With HSE06+D3, we obtain for C₂H₆Cd (space group P2₁/c, no. 14) (at 1 GPa) a longest Cd–neighbour distance in the first coordination sphere of 2.131 Å and a (V − V0)/V0 of -9.525 %. With r2SCAN, we obtain for CdAsP (space group C2, no. 5) (at 2 GPa) a longest Cd–neighbour distance in the first coordination sphere of 2.932 Å and a (V − V0)/V0 of -3.854 %. With rVV10, we obtain for CdAsI (space group P21/m) (+3% biaxial strain in the (001) plane) a longest Cd–neighbour distance in the first coordination sphere of 2.857 Å and an out-of-plane strain ε⊥ for the (001) orientation of -3.728 %. Calculations on ordered Cd₀.₇₅Hg₀.₂₅Te (space group Fmm2, no. 42) with HSE06 yield a longest Cd–neighbour distance in the first coordination sphere of 2.842 Å. Calculations on cadmium aluminate (space group P2₁/m, no. 11) (ε_biax = -1% in the (001) plane) with r2SCAN yield a longest Cd–neighbour distance in the first coordination sphere of 2.520 Å and an out-of-plane strain ε⊥ for the (001) orientation of 0.674 %. With rVV10, we obtain for C2H18CdN2O12S2 (space group P-1) (at 1.5 GPa) a longest Cd–neighbour distance in the first coordination sphere of 2.314 Å and a (V − V0)/V0 of -3.874 %. Calculations on AgCd₂AlSe₄ (space group Cm, no. 8) (-1.5% [100] uniaxial strain) with HSE06 yield a longest Cd–neighbour distance in the first coordination sphere of 2.761 Å and a mean ε_trans of 0.492 %. With HSE06, we obtain for ordered Mg₀.₅Cd₀.₅Se (space group Amm2, no. 38) (ε_biax = +1% in the (100) plane) a longest Cd–neighbour distance in the first coordination sphere of 2.792 Å and an out-of-plane strain ε⊥ for the (100) orientation of -0.631 %. With HSE06, we obtain for AgCdAlTe₃ (space group Cm, no. 8) (ε_biax = -0.8% in the (001) plane) a longest Cd–neighbour distance in the first coordination sphere of 2.879 Å and an out-of-plane strain ε⊥ for the (001) orientation of 0.863 %. With r2SCAN, we obtain for Pd2CdIn5 (space group Amm2) (at 1 GPa) a longest Cd–neighbour distance in the first coordination sphere of 2.875 Å and a (V − V0)/V0 of -1.604 %. Calculations on ordered Cd₀.₂Hg₀.₂Zn₀.₆Se (space group Imm2, no. 44) with r2SCAN yield a longest Cd–neighbour distance in the first coordination sphere of 2.638 Å. With r2SCAN, we obtain for Pd₁₀CdGaAs₂ (space group Pmmm, no. 47) (ε_biax = +1% in the (100) plane) a longest Cd–neighbour distance in the first coordination sphere of 2.898 Å and an out-of-plane strain ε⊥ for the (100) orientation of -1.210 %. Calculations on CdClI (space group P2₁/m, no. 11) (+1.2% [001] uniaxial strain) with HSE06+D3 yield a longest Cd–neighbour distance in the first coordination sphere of 2.982 Å and a mean ε_trans of -0.379 %. Calculations on Ba₂Cu₂Cd₂Te₅ (space group P1, no. 1) (at 1 GPa) with HSE06 yield a longest Cd–neighbour distance in the first coordination sphere of 3.106 Å and a (V − V0)/V0 of -3.139 %. Calculations on ordered Hg₀.₄Cd₀.₆Se₀.₈Te₀.₂ (space group Imm2, no. 44) (ε_biax = +2% in the (100) plane) with r2SCAN yield a longest Cd–neighbour distance in the first coordination sphere of 2.826 Å and an out-of-plane strain ε⊥ for the (100) orientation of -1.897 %. Calculations on Mg4ZnCdO6 (space group C2) (-1% uniaxial strain along [010]) with HSE06 yield a longest Cd–neighbour distance in the first coordination sphere of 2.309 Å and a mean ε_trans of 0.248 %. Calculations on ordered Cd₀.₅Zn₀.₅Te (space group Pna2₁, no. 33) (-1.2% [001] uniaxial strain) with r2SCAN yield a longest Cd–neighbour distance in the first coordination sphere of 2.839 Å and a mean ε_trans of 0.312 %. With HSE06, we obtain for orthorhombic cadmium diphosphide (ε_biax = -1% in the (100) plane) a longest Cd–neighbour distance in the first coordination sphere of 2.608 Å and an out-of-plane strain ε⊥ for the (100) orientation of 0.823 %.